{"compound": "Cu2Ge", "space_group": "#129", "method": "DFT (r2SCAN)", "colour CIELAB (L*)": 81, "colour CIELAB (a*)": 8, "colour CIELAB (b*)": 6, "colour CIELAB (C*)": 10}
{"compound": "Fe3Pt2", "space_group": "#139", "method": "DFT (r2SCAN)", "colour CIELAB (L*)": 82, "colour CIELAB (a*)": -2, "colour CIELAB (b*)": 1, "colour CIELAB (C*)": 3}
{"compound": "Ca2Mg3Ag2", "space_group": "#12", "method": "DFT (r2SCAN)", "colour CIELAB (L*)": 90, "colour CIELAB (a*)": 0.00, "colour CIELAB (b*)": 2, "colour CIELAB (C*)": 2}
{"compound": "Nb3Ni2Pt3", "space_group": "#71", "method": "DFT (r2SCAN)", "colour CIELAB (L*)": 83, "colour CIELAB (a*)": -1, "colour CIELAB (b*)": 5, "colour CIELAB (C*)": 5}
{"compound": "MnCo3N", "space_group": "Pm-3m", "method": "DFT (r2SCAN)", "colour CIELAB (L*)": 75, "colour CIELAB (a*)": -1, "colour CIELAB (b*)": -3, "colour CIELAB (C*)": 3}
{"compound": "ThFe4Al8", "space_group": "I4/mmm", "method": "DFT (r2SCAN)", "colour CIELAB (L*)": 79, "colour CIELAB (a*)": 1, "colour CIELAB (b*)": 1, "colour CIELAB (C*)": 1}
{"compound": "Sc2AsTe", "space_group": "#166", "method": "DFT (r2SCAN)", "colour CIELAB (L*)": 63, "colour CIELAB (a*)": 0.00, "colour CIELAB (b*)": -1, "colour CIELAB (C*)": 1}
{"compound": "Sc4BS3", "space_group": "#65", "method": "DFT (r2SCAN)", "colour CIELAB (L*)": 65, "colour CIELAB (a*)": 2, "colour CIELAB (b*)": 8, "colour CIELAB (C*)": 8}
{"compound": "Ti6BiN", "space_group": "#166", "method": "DFT (r2SCAN)", "colour CIELAB (L*)": 82, "colour CIELAB (a*)": -3, "colour CIELAB (b*)": 4, "colour CIELAB (C*)": 5}
{"compound": "Mg2IrGa3", "space_group": "#194", "method": "DFT (r2SCAN)", "colour CIELAB (L*)": 76, "colour CIELAB (a*)": 0.00, "colour CIELAB (b*)": 0.00, "colour CIELAB (C*)": 0.00}
{"compound": "Mg2AlSi2", "space_group": "P4/mbm", "method": "DFT (r2SCAN)", "colour CIELAB (L*)": 81, "colour CIELAB (a*)": -4, "colour CIELAB (b*)": -8, "colour CIELAB (C*)": 9}
{"compound": "La2PtZn3Ge4", "space_group": "#115", "method": "DFT (r2SCAN)", "colour CIELAB (L*)": 81, "colour CIELAB (a*)": 0.00, "colour CIELAB (b*)": 2, "colour CIELAB (C*)": 2}